We ran PET-OMat-S (machine-learned potential) on ordered Ga0.2Al0.8N in Immm (P = 6 GPa) and found that its volume is 8.5 Å^3/atom.
We ran vdW-DF2 on BaAlBSnO6 in R3 (remark: doubtful: the cell and its end members may not have kept one structure) and found that its ΔE_mix vs. R-3 BaB2SnO6 and R-3 BaAl2SnO6 is 99.47 meV atom⁻¹.
We ran r²SCAN on Al1 C2 W2 Zr3 in P3m1 and found that its formation energy from the elements is -0.27 eV per atom.
When Ag4 Hg2 Se3 Si2 Te5 in P1 is calculated with HSE06, the calculated energy gap is 1.11 eV.